Simulation summary

## gas-phase reaction IrCl(CO)₃ + HI → IrI(CO)₃ + HCl
transition-state theory with Eckart tunneling on PW6B95-D3(BJ)//ωB97X-D3(BJ) results
remark: the same calculation in ωB97M-V missed its lab check on rates
log₁₀ of the second-order rate constant (cm³ molecule⁻¹ s⁻¹) in the infinite-pressure limit at 100 °C: -16.9
log₁₀ of the second-order rate constant (cm³ molecule⁻¹ s⁻¹) in the infinite-pressure limit at 200 °C: -16.2
log₁₀ of the second-order rate constant (cm³ molecule⁻¹ s⁻¹) in the infinite-pressure limit at 300 °C: -15.7
log₁₀ of the second-order rate constant (cm³ molecule⁻¹ s⁻¹) in the infinite-pressure limit at 400 °C: -15.3

## gas-phase protolysis Pt(CH3)(cod)(OH) + H2O → Pt(cod)(OH)2 + CH4, cod: 1,5-cyclooctadiene
transition-state theory with Eckart tunneling on ωB97M-V//ωB97X-D3(BJ) results
remark: this method missed its lab check on rates
log₁₀ of the second-order rate constant (cm³ molecule⁻¹ s⁻¹) in the infinite-pressure limit at 100 °C: -37.2
log₁₀ of the second-order rate constant (cm³ molecule⁻¹ s⁻¹) in the infinite-pressure limit at 200 °C: -32.4
log₁₀ of the second-order rate constant (cm³ molecule⁻¹ s⁻¹) in the infinite-pressure limit at 300 °C: -29.2
log₁₀ of the second-order rate constant (cm³ molecule⁻¹ s⁻¹) in the infinite-pressure limit at 400 °C: -26.9

## vapor-phase ligand metathesis of InH₂Cl with SiH₄ giving InH₃ and SiH₃Cl
transition-state theory with Eckart tunneling on r2SCAN-D4//ωB97X-D3(BJ) results
remark: not checked against measurements
log₁₀ of the second-order rate constant (cm³ molecule⁻¹ s⁻¹) in the infinite-pressure limit at 100 °C: -22.6
log₁₀ of the second-order rate constant (cm³ molecule⁻¹ s⁻¹) in the infinite-pressure limit at 200 °C: -20.5
log₁₀ of the second-order rate constant (cm³ molecule⁻¹ s⁻¹) in the infinite-pressure limit at 300 °C: -19.0
log₁₀ of the second-order rate constant (cm³ molecule⁻¹ s⁻¹) in the infinite-pressure limit at 400 °C: -18.0

## the gas-phase ligand exchange TiH3I + SiH4 → TiH4 + SiH3I
transition-state theory with Eckart tunneling on ωB97M-V//ωB97X-D3(BJ) results
remark: not checked against measurements
log₁₀ of the second-order rate constant (cm³ molecule⁻¹ s⁻¹) in the infinite-pressure limit at 100 °C: -25.6
log₁₀ of the second-order rate constant (cm³ molecule⁻¹ s⁻¹) in the infinite-pressure limit at 200 °C: -22.4
log₁₀ of the second-order rate constant (cm³ molecule⁻¹ s⁻¹) in the infinite-pressure limit at 300 °C: -20.5
log₁₀ of the second-order rate constant (cm³ molecule⁻¹ s⁻¹) in the infinite-pressure limit at 400 °C: -19.3

## the gas-phase protolysis Sn(CH3)2Cl2 + HCl → Sn(CH3)Cl3 + CH4
transition-state theory with Eckart tunneling on CCSD(T)//ωB97X-D3(BJ) results
remark: the same calculation in ωB97M-V missed its lab check on rates; its basis overbinds saddles with such heavy atoms, so the barrier is probably too low
log₁₀ of the second-order rate constant (cm³ molecule⁻¹ s⁻¹) in the infinite-pressure limit at 100 °C: -30.7
log₁₀ of the second-order rate constant (cm³ molecule⁻¹ s⁻¹) in the infinite-pressure limit at 200 °C: -27.1
log₁₀ of the second-order rate constant (cm³ molecule⁻¹ s⁻¹) in the infinite-pressure limit at 300 °C: -24.6
log₁₀ of the second-order rate constant (cm³ molecule⁻¹ s⁻¹) in the infinite-pressure limit at 400 °C: -22.9

## gas-phase reaction SiHF₂N(CH₃)₂ + HF → SiF₃N(CH₃)₂ + H₂
transition-state theory with Eckart tunneling on CCSD(T)//ωB97X-D3(BJ) results
remark: the same calculation in ωB97M-V missed its lab check on rates
log₁₀ of the second-order rate constant (cm³ molecule⁻¹ s⁻¹) in the infinite-pressure limit at 100 °C: -30.0
log₁₀ of the second-order rate constant (cm³ molecule⁻¹ s⁻¹) in the infinite-pressure limit at 200 °C: -26.6
log₁₀ of the second-order rate constant (cm³ molecule⁻¹ s⁻¹) in the infinite-pressure limit at 300 °C: -24.3
log₁₀ of the second-order rate constant (cm³ molecule⁻¹ s⁻¹) in the infinite-pressure limit at 400 °C: -22.7

## homogeneous gas reaction BBr₃ + GeH₃ → BBr₂ + GeH₃Br (abstraction route)
transition-state theory with Eckart tunneling on PBE0-D3(BJ)//ωB97X-D3(BJ) results
log₁₀ of the second-order rate constant (cm³ molecule⁻¹ s⁻¹) in the infinite-pressure limit at 100 °C: -20.9
log₁₀ of the second-order rate constant (cm³ molecule⁻¹ s⁻¹) in the infinite-pressure limit at 200 °C: -19.4
log₁₀ of the second-order rate constant (cm³ molecule⁻¹ s⁻¹) in the infinite-pressure limit at 300 °C: -18.3
log₁₀ of the second-order rate constant (cm³ molecule⁻¹ s⁻¹) in the infinite-pressure limit at 400 °C: -17.6

## gas-phase reaction BBr₂NH₂ + NH₃ → BBr(NH₂)₂ + HBr
transition-state theory with Eckart tunneling on CCSD(T)//ωB97X-D3(BJ) results
remark: the same calculation in ωB97M-V missed its lab check on rates; its basis overbinds saddles with such heavy atoms, so the barrier is probably too low
log₁₀ of the second-order rate constant (cm³ molecule⁻¹ s⁻¹) in the infinite-pressure limit at 100 °C: -16.6
log₁₀ of the second-order rate constant (cm³ molecule⁻¹ s⁻¹) in the infinite-pressure limit at 200 °C: -15.9
log₁₀ of the second-order rate constant (cm³ molecule⁻¹ s⁻¹) in the infinite-pressure limit at 300 °C: -15.4
log₁₀ of the second-order rate constant (cm³ molecule⁻¹ s⁻¹) in the infinite-pressure limit at 400 °C: -15.0

## gas-phase ligand exchange Rh(EtCp)(CO)2 + Al(CH3)3 → Rh(CH3)(CO)2 + Al(EtCp)(CH3)2
transition-state theory with Eckart tunneling on PW6B95-D3(BJ)//ωB97X-D3(BJ) results
remark: not checked against measurements; one step's saddle wasn't found in DFT
log₁₀ of the second-order rate constant (cm³ molecule⁻¹ s⁻¹) in the infinite-pressure limit at 100 °C: -28.9
log₁₀ of the second-order rate constant (cm³ molecule⁻¹ s⁻¹) in the infinite-pressure limit at 200 °C: -24.9
log₁₀ of the second-order rate constant (cm³ molecule⁻¹ s⁻¹) in the infinite-pressure limit at 300 °C: -23.1
log₁₀ of the second-order rate constant (cm³ molecule⁻¹ s⁻¹) in the infinite-pressure limit at 400 °C: -22.0